First-principles data

Within PBEsol+DMFT, a Cd substitutional on Ge in Heusler FeCo2Ge in No. 225 (1 in 8) is found to have a largest long-lived d-shell local moment in the paramagnetic state of 2.579 μ_B and a max. d-shell μ_inst of 2.764 μ_B.
Within DFT-r2SCAN, YScRhNi in No. 216 is found to have a density of electronic states g(E) within roughly 0.4 eV on either side of the Fermi level of 0.595 states/eV per atom.
A 2D sheet of W2SeTe3 in No. 10 (1 layer) was studied in DFT-HSE06, where its calculated energy gap equals 1.59 eV.
Within r2SCAN+rVV10, a Pb substitutional on Nb in 1T-NbSe2 (11.1% Pb) (remark: doubtful: a reported test of magnetic order or of stability may not show what is said of it) is found to have a density of electronic states g(E) within roughly 0.4 eV on either side of the Fermi level of 0.387 states/eV per atom.